Simulation summary

bare Rh(111) following bromine adsorption, 5.4 × 10¹⁴ cm⁻² Br added (surface unit cell of 0.75 nm²) was studied in r2SCAN+rVV10 (remark: from a provisional projection; r2SCAN+rVV10's magnetism here may be an artefact), where its average ICOHP between an added Br atom in an fcc hollow and its 3 bonded Rh neighbors equals -1.69 eV and its mean ICOBI per Br–Rh bond for Br adsorbed in an fcc hollow and coordinated to 3 Rh equals 0.27.